Mo((CH3)3CN)2(N(CH3)2)2 adsorbed on Si-terminated tetragonal MoSi2(112) precovered with 3.6 I per nm² (cell cross-section 1.65 nm^2) was studied in RPBE//rev-vdW-DF2 (remark: the same calculation in rev-vdW-DF2 missed its lab check on clean surfaces; it binds differently on the clean surface), where its change in adsorption energy relative to the clean surface (positive = weaker binding) equals 1.33 eV.

the gas-phase dissociative ionization e⁻ + CoFCl(tmeda) → CoFCl + tmeda⁺ + 2 e⁻ (tmeda: tetramethylethylenediamine) was studied in r²SCAN-D4//ωB97X-D3(BJ) (remark: not checked against measurements), where its Eth (thermochemical, 0 K) equals 8.95 eV.

Within PBEsol, Fe_6 cluster on the clean GaN(10-10) surface (prior to any reaction with the substrate) (remark: the same calculation in r2SCAN+rVV10 missed its lab check; a larger cell may hold a lower, longer shape; the flat form isn't level) is found to have an E_upright/heaped − E_flat of 0.16 eV.

Li on Zn's site next to Zn on Ga's site in InGaZnO4 (P2/m) (Ga and Zn ordered in rows, charge -1, spin 1/2, about C1 symmetry, nucleus: O with 2 Ga at 1.85 to 1.90 Å and 1 Zn at 1.99 Å, 2.83 Å from the atom with the most spin) was studied in PBEsol on HSE06 geometries, where its isotropic hyperfine parameter a for ¹⁷O equals -2.55 MHz, its ¹⁷O anisotropic HFCC A_aniso (A∥ = A_iso + 2A_aniso) equals -7.37 MHz, its electric quadrupole interaction constant eQV_zz/h of O-17 equals 5.46 MHz and its atomic spin population (Voronoi partitioning) equals 0.043 electrons.

Within B3LYP-D4/C-PCM, the aqueous cleavage of the Si-N bond of Si(OSiH3)(NH2)2-NHSiH3 (a cluster model of silicon oxynitride) by HO2⁻ (keeping its O-O bond) (microsolvated by 3 extra waters, 1 mol/L etchant, associative route) (remark: this method missed its lab check; ωB97M-V's Si-N barriers are far below those from measured etch rates) is found to have a Gibbs energy change at 25 °C on going from the structure at the foot of the ωB97M-V barrier to the one at its top of 52.2 kJ mol⁻¹.

Within r2SCAN, Mg on Si's site next to vanadium (V, which isn't a vacancy) on Si's site in 4H-SiC (P63mc) (4H polytype, charge +1, Cs symmetry, atom: the defect's Mg, with 4 C as neighbours) is found to have an Einstein frequency along the stiffest axis (all other atoms fixed) of 377 cm^-1, an Einstein wavenumber along the intermediate principal axis (all other atoms fixed) of 349 cm^-1 and a lowest vibrational wavenumber from the single-atom partial Hessian (all other atoms frozen) of 304 cm^-1.

Within r²SCAN+rVV10, zinc substituting for aluminum (Zn_Al) in Al4Sb3As (P-43m) (atomically ordered alloy) is found to have a Bader charge of the Zn atom in charge state 0 of 0.40 e and a Bader charge of the Zn atom in charge state -1 of 0.41 e.

Within HSE06, Au on Ga's site in β-Ga2O3 (C2/m) (on the Ga site with 6 O neighbours at a mean 2.00 Å, net spin 0 μB at charge 0 and 1 μB at charge -1) (remark: such values missed their lab check) is found to have an E(q = 0, Req of q = -1) − E(q = 0, Req of q = 0) of 1.33 eV, a SHR in charge state 0, from the geometry of charge state -1 of 29, an effective mode energy in charge state 0, one-dimensional 0/-1 configuration coordinate of 41 meV, an E(q = -1, Req of q = 0) − E(q = -1, Req of q = -1) of 1.39 eV, a SHR in charge state -1, from the geometry of charge state 0 of 35 and an effective mode energy in charge state -1, one-dimensional 0/-1 configuration coordinate of 35 meV.

Hafnium substituting for yttrium (Hf_Y) in cubic yttrium oxide (Y site in a shell of 6 O, mean radius 2.28 Å, charge states 0 and -1 with net moments of 1 μB and 0 μB respectively, the -1 state being metastable) was studied in HSE06 (remark: a lower electronic state was found; such energies were too low in their lab check), where its vertical excitation energy from the defect level to the CBM, initial charge state -1 equals 0.97 eV.

Platinum substituting for germanium (Pt_Ge) in alpha-germanium selenide (Pnma) was studied in r²SCAN+rVV10 with HSE06 band edges (remark: such peaks were too low in GaN), where its PL peak position for radiative electron capture by the -1 charge state equals 0.67 eV.

An interstitial silicon atom (Si_i) in Ge4Se3S (P-1) (atomically ordered alloy) was studied in G₀W₀@r²SCAN + r²SCAN+rVV10 relaxation energies (remark: a lower state may be missing; not converged with the cell's size; not checked against measurements), where its (2+/0) level relative to the valence band maximum equals 0.72 eV.

Within r2SCAN, an O atom (bonded to 2 Ga and 1 Zn; 3.86 Å from the defect) at interstitial H (charge -1; as a hydroxyl; nearest metals Ga at 2.4 Å, Ga at 2.4 Å, In at 2.8 Å, Ga at 2.9 Å and Ga at 3.0 Å) in amorphous In-Ga-Zn oxide (In:Ga:Zn = 1:2:1) (remark: not checked against measurements; a learned potential made the glass; it may ionize in a larger cell; metals trap two of the electrons, and in HSE06 such forms are almost never as stable as charge +1; includes a lasting rearrangement of the glass; without the cell's charged background, about 0.2 eV higher per unit of positive charge; with the core hole its sign may differ) is found to have an initial-state contribution to the O 1s binding energy shift from the average over O atoms in the defect-free film of 0.32 eV and an O 1s BE shift (initial state only, same atom, defective minus pristine) of 0.24 eV.